Computed values

At the v2-sregTM level, Hf$_2$TlC MAX phase (uniaxial strain ∥ [0001]: +3%) shows an average DOS within approximately ±0.2 eV of the Fermi level of 0.239 states/eV per atom.
At the revTPSS level, Be4 Cs1 Sb3 (P4/mmm, No. 123) shows an average DOS within approximately ±0.2 eV of the Fermi level of 0.048 states/eV per atom.
According to r2SCAN+rVV10, Ag5 Ni1 Rh4 (P3m1, No. 156) has an average DOS within approximately ±0.2 eV of the Fermi level of 0.810 states/eV per atom, a spin polarization P close to the Fermi level of -17.65 % and a largest atomic spin magnetic moment of 0.909 μB.
According to DFT-LDA, As1 P1 Zn1 (P3m1, No. 156) (in the ZnSbP lattice) has an average DOS within approximately ±0.2 eV of the Fermi level of 0.352 states/eV per atom and an average v$_F$ of 7.840 10⁵ m/s.
At the r2SCAN meta-GGA level, Hf2 Nb1 S5 Te1 (P3m1, No. 156) shows an average DOS within approximately ±0.2 eV of the Fermi level of 0.368 states/eV per atom.
According to DFT (PBEsol), rock-salt ScN (Fm$\bar{3}$m, No. 225) has an average DOS within approximately ±0.2 eV of the Fermi level of 0.030 states/eV per atom.
At the LAK level, Al6 Cu1 Rh1 (P$\bar{6}$m2, No. 187) shows an average DOS within approximately ±0.2 eV of the Fermi level of 0.317 states/eV per atom.
According to PBEsol+U+SOC, Ag2 Ge2 Sm1 (I4/mmm, No. 139) (biaxial ε$_∥$ = -2%, (001) plane) has an average DOS within approximately ±0.2 eV of the Fermi level of 0.494 states/eV per atom, a largest atomic spin magnetic moment of 5.628 μB and a maximum magnitude of the site-projected orbital moment of 0.798 μB.
According to WC, Al6 Co1 Ni1 Pt2 (Pm, No. 6) (biaxial ε$_∥$ = +1.5%, (001) plane) has an average DOS within approximately ±0.2 eV of the Fermi level of 0.317 states/eV per atom.
At the r2SCAN meta-GGA level, Ba1 Sn2 (P6/mmm, No. 191) shows an average DOS within approximately ±0.2 eV of the Fermi level of 0.492 states/eV per atom.
At the HSE06 hybrid DFT level, Ga1 Pt1 V1 (P6$_3$/mmc, No. 194) (remark: not the ground state; doubtful) shows an average DOS within approximately ±0.2 eV of the Fermi level of 0.585 states/eV per atom.
According to AM05, Ag4 Hf1 Sc5 (P4/mmm, No. 123) has an average DOS within approximately ±0.2 eV of the Fermi level of 1.033 states/eV per atom.
At the GAM level, rock-salt ScP (Fm-3m) shows an average DOS within approximately ±0.2 eV of the Fermi level of 0.127 states/eV per atom, a G$_{Hill}$ of 61.37 GPa, a VRH Young's modulus of 150.6 GPa, a C11 of 200.5 GPa, a C12 of 37.39 GPa and a C44 of 50.68 GPa.
At the r2SCAN meta-GGA level, Hf2ZrCo3 (P4/mmm) shows an average DOS within approximately ±0.2 eV of the Fermi level of 0.446 states/eV per atom, a spin polarization P close to the Fermi level of 59.95 % and a largest atomic spin magnetic moment of 1.456 μB.
At the r2SCAN meta-GGA level, Au4 Mg3 Nb1 (P4/mmm, No. 123) (biaxial ε$_∥$ = -1%, (001) plane) (remark: doubtful: the k-mesh, or the interpolation on it, may be too coarse) shows an average DOS within approximately ±0.2 eV of the Fermi level of 0.395 states/eV per atom.
At the revTPSS level, Zr4InBi (Cmmm) (+3% biaxial strain in the (100) plane) shows an average DOS within approximately ±0.2 eV of the Fermi level of 0.715 states/eV per atom.